Q: What does PET-OMAD-S (machine-learned potential) give for Mo2 N4 V1 Zr1 [P2/m] (P2/m ordered phase, 22% dissimilar pairs)?
A: The ΔE relative to the P2/m ordered structure (44% unlike pairs) is 18.01 meV atom⁻¹.

Task: estimate the BLYP result for C2 Hf1 Pb2 V3 [P3m1].
Answer: average DOS within approximately ±0.2 eV of the Fermi level 0.585 states/eV per atom

Task: estimate the PBEsol result for alpha-cristobalite SiO2 [P4_12_12] (applied [001]–[110] shear of +1.5%).
Answer: direction-averaged hole mass m_h (harmonic mean) 1.790 m0, strain energy per atom 0.744 meV atom⁻¹ and σ_shear 1.067 GPa

Q: What does MS-B86bl give for Cd1 Mg1 S1 Te1 [Amm2]?
A: The V/N is 24.5 Å^3/atom.

Q: What does r2SCAN+D3(BJ) give for Bi1 S2 [C2/m]?
A: The V/N is 24.0 Å^3/atom.

Q: What does HSE06 give for Al3 Ga3 P4 Sb2 [P3m1]?
A: The theoretical E_g is 0.65 eV.

Q: What does r2SCAN+rVV10 give for MoSn3S7Te [P3m1]?
A: The ΔE_f is -0.46 eV per atom.

Q: What does LDA give for Ta1 Ti4 W5 [P4/mmm] (remark: doubtful: it includes the strain energy of another functional's geometry)?
A: The ΔE_f is 0.03 eV per atom.

Q: What does r2SCAN+rVV10 give for SiCl3 [R-3]?
A: The electron effective mass is 1.67 m0.

Task: estimate the HSE06 result for Al2 Ba3 In4 [C2/m] (P = 6 GPa).
Answer: theoretical E_g 0.00 eV

Q: What does GFN1-xTB (tight binding) give for Al5 As7 Ga3 P1 [Pm] (uniaxial strain ∥ [001]: -1.6%)?
A: The V/N is 22.2 Å^3/atom.

Task: estimate the PBEsol result for Cd2HgZn2Te5 [R3m] (R3m order with 20% unlike pairs).
Answer: V/N 31.8 Å^3/atom

Q: What does PBEsol+DMFT give for Ag1 Co4 [I4/m] ((001) in-plane biaxial strain of -1.5%)?
A: The largest paramagnetic-state d-shell local moment at long times is 0.984 μ_B, the largest equal-time local magnetic moment of any d shell is 1.660 μ_B and the m*/m_band is 2.781.

Task: estimate the HSE06 result for calcium ferrite-type CaAl2O4 [Pnma] (at 16 GPa).
Answer: theoretical smallest direct gap 6.826 eV and direction-averaged hole mass m_h (harmonic mean) 1.267 m0

Q: What does PBEsol give for Al1 As1 In5 P5 [P3m1] (lattice parameters set to Ga5AlP5As values)?
A: The direction-averaged hole mass m_h (harmonic mean) is 0.265 m0.

Q: What does HSE12s give for Ba1 Mg3 O6 Sr2 [C2] (applied [100]–[010] shear of +4.5%)?
A: The theoretical E_g is 4.86 eV.

Q: What does LDA give for Al1 Ga1 N2 [P3m1] (P3m1 ordered phase, 12% dissimilar pairs) (remark: doubtful: it includes the strain energy of another functional's geometry)?
A: The ΔE_f is -1.46 eV per atom.

Q: What does PBEsol+DMFT give for Co2 Ir1 Zr3 [P-3m1] (lattice parameters set to Ti3IrCo2 values)?
A: The largest paramagnetic-state d-shell local moment at long times is 0.405 μ_B, the largest equal-time local magnetic moment of any d shell is 1.432 μ_B and the m*/m_band is 1.298.

Task: estimate the PBEsol result for Ge1 Pt2 Sn1 [Fdd2].
Answer: lattice parameter a 10.80 angstrom, lattice constant b 13.84 angstrom, c 7.861 angstrom, theoretical density 13.15 g/cm³ and average nearest-neighbor distance ⟨d_NN⟩ 2.592 angstrom

Q: What does r2SCAN give for Ag4 Al1 Au4 [Cm] ((001) in-plane biaxial strain of -2%)?
A: The longest Ag–X distance (X = first-shell neighbor) is 2.999 angstrom and the perpendicular strain ε_⊥ along the (001) normal is 3.356 %.

Task: estimate the HSE06 result for Hf3Ti2In3 [Immm] (+2.4% shear strain between [001] and [100]).
Answer: theoretical E_g 0.00 eV

Task: estimate the r2SCAN result for Al1 Au1 Ni1 Pd3 [P-6m2] (lattice parameters set to NiAuPd3In values).
Answer: average nearest-neighbor distance ⟨d_NN⟩ 2.605 angstrom and average distance from the Al site to its 11 nearest neighbors 2.783 angstrom

Q: What does MACE-MPA-0 (machine-learned potential) give for Cs2 I6 Ru1 [Fm-3m]?
A: The compression modulus is 8 GPa.

Task: estimate the HSE06 result for N7 Ru3 Ti2 Zr2 [R3m] ((0001) in-plane biaxial strain of -1%).
Answer: theoretical E_g 0.00 eV